Calculated properties

PBEsol + non-self-consistent spin-orbit coupling on rescaled r²SCAN geometries predicts that a free-standing 1.41 nm thick (100) film of Mo3Si (space group Pm-3n) (11 atomic layers, both faces Mo/Si-terminated) has an electronic density of states at the Fermi energy, N(E$_F$) of 0.664 states/(eV atom).

r²SCAN+rVV10 gives a free-standing (101) film of 6 cation layers cut from tetragonal (P42/nmc) ZrO2 (indexed on a 3.6 × 3.6 × 5.2 Å cell, bare, doped with 1 Zn for Zr and 1 O vacancy per 45 Å² cell, dopants in the second cation layer) (remark: not checked against measurements) a mean CN_eff(Zn) of 5.5, an average Zn–ligand distance in the first coordination shell of 2.143 Å, an average q$_{Bader}$(Zn) of 1.40 e, a nearest oxygen vacancy–zinc distance of 4.24 Å and an average change in bond vectors far from the dopants of 0.01 Å.

LAK on r²SCAN geometries predicts that an O atom (bonded to 1 In and 2 Ga; 2.60 Å from the defect) at interstitial H (charge +1; as a hydroxyl; nearest metals Ga at 2.7 Å, Ga at 2.7 Å, In at 2.8 Å, In at 2.8 Å and In at 3.0 Å) in a-InGaZnO (In:Ga:Zn = 4:1:1) (remark: such values missed their lab check; a learned potential made the glass) has a NQCC C_Q for ¹⁷O of 5.46 MHz.

r²SCAN+rVV10 gives the reaction O-H* + O-Ti(OiPr)3* → (O)2Ti(OiPr)2* + iPrOH (later ligand exchange; following O-H* + Ti(OiPr)4 → O-Ti(OiPr)3* + iPrOH; the grafted Ti is bonded to two O and one OH of the surface) on amorphous Ta$_2$O$_5$ surface bearing 4.7 OH groups per nm² (lateral cell area of 1.27 nm²) (remark: this method missed its lab check on barriers; one patch of a glass that a learned potential made) a forward barrier from the beginning of the reaction path of 0.19 eV and a backward barrier from the adsorbed products of 0.14 eV.

PBEsol ΔSCF on r²SCAN+rVV10 geometries gives a surface Hf atom (bonded to 6 O, and to O of the adsorbate; 1.9 Å below the adsorbate-free surface's top heavy atom; one of 2 alike) beside the adsorbed product of the step Cr(CO)6 → Cr(CO)5* + CO on hydroxyl-covered monoclinic HfO$_2$(-111) with OH densities of 2.3 nm⁻² (terminal) and 2.3 nm⁻² (bridging) (surface coverage 0.76 nm⁻²) (remark: its lab check passed, but had no case like this; its calibration, in a metal, may not carry over; the product may have lower forms; less sure, as electrons probably drifted into a level that the hole pulls down; less sure for a transition metal in a compound) a Hf 4f7/2 BE (vs. E$_{vac}$ of the adsorbate-free surface, one-point calibration to experiment) of 21.13 eV.

PBEsol on HSE06 geometries predicts that Mn on Ga's site next to O on N's site in wurtzite GaN (space group P63mc) (charge +1, spin 2, about Cs symmetry, nucleus: O with 3 Ga at 1.99 to 2.00 Å and 1 Mn at 2.15 Å, part of the defect, 2.15 Å from the atom with the most spin) has a ¹⁷O hyperfine coupling (A$_{xx}$ + A$_{yy}$ + A$_{zz}$)/3 of -13.2 MHz, a ¹⁷O anisotropic hfi parameter (A∥ − a)/2 of -1.95 MHz, an e²qQ/h for ¹⁷O of 2.15 MHz and a spin density integrated over the atom's Voronoi cell of 0.092 electrons.

r²SCAN+rVV10 predicts that a 6-atom Fe cluster on bare Si(100), with buckled dimers (p(2×2)) (lowest flat-lying form) (remark: an atom lies within the surface; the lowest form lies wholly beneath the top layer; its magnetic state differs between methods; the flat form isn't level) has a minimum intra-cluster Fe-Fe bond length of 2.57 Å, a shortest distance to a surface Si atom of 2.29 Å, a cluster net spin magnetic moment from Hirshfeld analysis of 8.1 μ_B and a metal–support adhesion energy of the whole cluster, with the free cluster held in its adsorbed shape (positive if bound) of 18.08 eV.

PBEsol on HSE06 geometries predicts that Ti$_{Hf}$ in hafnon (HfSiO$_4$) (charge +1, spin 1/2, about C1 symmetry, nucleus: O with 1 Si at 1.61 Å, 1 Hf at 2.21 Å and 1 Ti at 2.23 Å, 2.5 Å from the atom with the most spin) has a ¹⁷O hyperfine coupling (A$_{xx}$ + A$_{yy}$ + A$_{zz}$)/3 of -3.33 MHz, a ¹⁷O anisotropic hfi parameter (A∥ − a)/2 of -8.46 MHz, an e²qQ/h for ¹⁷O of 3.89 MHz and a spin density integrated over the atom's Voronoi cell of 0.052 electrons.

harmonic transition-state theory on RPBE//rev-vdW-DF2 gives the decomposition of adsorbed Ti(cyclo[CCHCHCHCH])Cl$_3$ to adsorbed TiCl$_3$ and adsorbed cyclo[CCHCHCHCH] on the Si/Ti termination of Ti$_5$Si$_3$(0001) (remark: a bond is so stretched that an adsorbate may be little more than its pieces; the program warned about an electronic state) a log10 of the forward rate constant in s⁻¹ at 200 °C of 10.0, a log10 of the forward rate constant in s⁻¹ at 300 °C of 10.5 and a log10 of the forward rate constant in s⁻¹ at 400 °C of 10.9.

DFT-r2SCAN predicts that an O atom (bonded to 1 In, 1 Ga and 2 Zn; 2.35 Å from the defect) at an O vacancy holding one H (charge -1; as H on metal; the missing O was bonded to 3 In and 1 Zn; nearest metals In at 2.0 Å, In at 2.1 Å, Zn at 2.4 Å, Zn at 3.2 Å and Zn at 3.2 Å) in a-InGaZnO (In:Ga:Zn = 2:1:3) (remark: such values missed their lab check; a learned potential made the glass; it may ionize in a larger cell; metals trap two of the electrons, and in HSE06 such forms are almost never as stable as charge +1; includes a lasting rearrangement of the glass) has a NQCC C_Q for ¹⁷O of -1.84 MHz and an asymmetry parameter η of the electric field gradient tensor of 0.46.

PBEsol on r²SCAN+rVV10 geometries gives an unsupported 8-cation-layer (011) slab cleaved from ferroelectric o-Hf$_{0.5}$Zr$_{0.5}$O$_2$ (Pca21) (polar axis along c, alternating Hf and Zr planes, 3 HCl adsorbed per 37 Å² surface cell on each side) (remark: not checked against measurements; includes the effect of the field from its faces' net charge; it may have no barrier to the lower form; only metastable) a slab energy in excess of the bulk crystal and free HCl at 0 K, divided by the total area of both surfaces of -0.134 J/m^2 and a formation energy relative to monoclinic P21/c bulk and gas-phase HCl at 0 K of 16.1 meV per cation.

ωB97M-V without VV10//ωB97X-D3(BJ) predicts that gaseous Ge(Me-amd)2 (name: bis(N,N'-dimethylacetamidinato)germanium) has a dipole moment of 2.37 D.

HSE06-D3(BJ)//r²SCAN+rVV10 predicts that the reaction AsH3(g) + Cl* → AsH2* + HCl(g) (exchange with a surface group; the molecule's H atom bonds to the surface group's Cl atom, and the rest of the molecule stays on the surface) at a surface In atom on otherwise adsorbate-free InSb(110) surface (Sb-H at a neighbouring site, 1.80 nm² periodic surface cell) (remark: not checked against measurements; a higher saddle may lie on the way; the barrier may be largely the molecule's release from another site) has an activation barrier from the adsorbed state of 2.02 eV, a TS energy vs. separated reactants of 1.16 eV and a backward barrier from the adsorbed products of 1.02 eV.

r²SCAN+rVV10//rev-vdW-DF2 gives the SiH$_2$I–I bond-breaking step SiH$_2$I$_2$* → SiH$_2$I* + I* on Si-terminated NbSi$_2$(10-12) with 7.8 CH$_3$O nm⁻² preadsorbed (lateral cell area: 1.53 nm²) (remark: the same calculation in rev-vdW-DF2 missed its lab check on clean surfaces' barriers; the saddle has no imaginary mode on a rigid slab; the surface itself rearranges; the layer rearranges into a higher form than its reference, and a lower one may exist; any barrier to entering the layer is left out) a transition-state energy relative to the gas-phase reactant of 2.43 eV.

B2GP-PLYP-D3(BJ)//ωB97X-D3(BJ) predicts that the gas-phase ion-pair formation e⁻ + BH2(NMe2) → BH2⁻ + NMe2⁺ (rearranged) + e⁻ (remark: not checked against measurements; a ground state's spin is unsure) has a 0 K thermochemical limit for the reaction of 11.19 eV.

harmonic transition-state theory on optB88-vdW//rev-vdW-DF2 predicts that the reaction Rh(cod)(Cp)* → Rh(cyclo[CCHCHCHCH])(cod)* + H* on Rh(211) precovered with 7.9 O per nm² (1.78 nm² cell, cod: 1,5-cyclooctadiene) (remark: the same calculation in rev-vdW-DF2 missed its lab check on clean surfaces' barriers; the surface itself rearranges; the layer rearranges into a higher form than its reference, and a lower one may exist; may be too fast, as any rise to the separated fragments isn't counted) has a log10 of the reactive sticking probability at 300 °C, assuming no blocking by the layer of -4.3.

r²SCAN ΔSCF on HSE06 geometries predicts that a Ga atom (bonded to 3 O at 1.78 to 1.83 Å and 1 Cl at 2.26 Å; bonded to the added Cl; 6.3 Å into the amorphous InGaZnO4 from the interface) at an O vacancy with added Cl (charge +1; 6.4 Å into the amorphous InGaZnO4 from the interface) in a stack of amorphous SiO2 on amorphous InGaZnO4 (model 2) (remark: atoms' shifts narrowly missed their lab check; one small model of the interface; includes a wider rearrangement of the stack) has a Ga 2p core-level shift (CLS) referenced to the same atom in the defect-free cell of 0.28 eV.

RPBE//r²SCAN+rVV10 gives the etch step *NH2 + *NH → *N + NH3(g) (NH3 forming from NH2 and a neighbouring NH; once the site has reacted with 3 HF) on bare TiN(100) (1.16 nm² cell) (remark: not checked against measurements; a better way to the gas may need less; its electronic state is in doubt; the reference surface relaxed to a lower form) a product desorption energy of 0.91 eV.

DFT-r2SCAN gives a perfect crystal of fluorite CoSi2 (T = 0 K, pulled ⊥ (111), fixed transverse lattice, no shear, minimal cell (no slip possible), σ > 0 in tension) a stress along the loading direction at 18% strain of 28.9 GPa, a stress along the loading direction at 21% strain of 32.2 GPa, a stress along the loading direction at 24% strain of 34.8 GPa, a stress along the loading direction at 27% strain of 36.8 GPa, a stress along the loading direction at 30% strain of 38.2 GPa and a stress along the loading direction at 33% strain of 39.1 GPa.

r²SCAN+rVV10 predicts that a C atom (in C4H10Al; bonded to 3 H and C; one of 2 alike) of reacted AlEt3 (split into C4H11AlO (with OH from the slab, with no bond to the surface) and C2H5 (on Si)) on Si0.5Ge0.5(100), with OH on each dimer's Si and H on its Ge, on alternate sides of the row (coverage 0.82 per nm²) (remark: one random arrangement of the alloy; other products may be lower) has a d$_{min}$(C–H) of 1.09 Å, a longest C–H bond of 1.10 Å, a d(C–C) of 1.54 Å and a height h above the top non-H atom of the adsorbate-free slab of 2.2 Å.

PBEsol on r²SCAN geometries predicts that Bi$_{O}$ in IrO$_2$ (space group #136) (chemical potentials bounded by the elemental phases or spontaneous vacancy formation, competing compounds not considered) (remark: not checked against measurements) has a Bi impurity formation energy in the Ir-rich limit, referenced to bulk Bi of 7.45 eV and a Bi impurity formation energy in the O-rich limit, referenced to bulk Bi of 8.78 eV.

rev-vdW-DF2 predicts that the band of the antisymmetric B-H stretch of BH2 bonded to B and N (2 modes per cell) at the reacting site after the step N-H* + B2H6 → N-B2H5* + H2 on β-Si3N4(0001) with 6.0 NH2 and 6.0 NH per nm² (1.5 nm² cell) (remark: the product may have lower forms) has a mean internuclear distance r of the bonds taking part in the stretch of 1.207 Å.

r²SCAN+rVV10 predicts that substitutional molybdenum on the tungsten sublattice of an unsupported 2H-WSe$_2$ monolayer at 2% tensile biaxial strain (remark: a lower bound, as the guest's own compounds aren't counted; not checked against measurements) has an E$_f$ (q = 0, W-rich, μ_Mo = μ(bcc Mo)) of -0.45 eV and an E$_f$ (q = 0, Se-rich, μ_Mo = μ(bcc Mo)) of -2.04 eV.

HSE06-D3(BJ)//r²SCAN+rVV10 with a CCSD(T) cluster correction gives the etch step (*O)3SiF + HCl(g) → (*O)2SiClF + *OH (HCl breaking the Si-O back bond) on a-SiO$_2$ with 4.1 F atoms/nm² (1.45 nm² slab cell, reaction at the Si with starting bonds of 1.56 Å to F and 1.61, 1.62 and 1.64 Å to O, of which the 1.64 Å one is cleaved) (remark: not checked against measurements; one patch of a glass that a learned potential made; one site of one small amorphous model; the surface is metastable, as it has a lower form) an E$_{ads}$ of the reactant (negative if bound) of -0.30 eV and an E(product) − E(separated reactants) of -0.60 eV.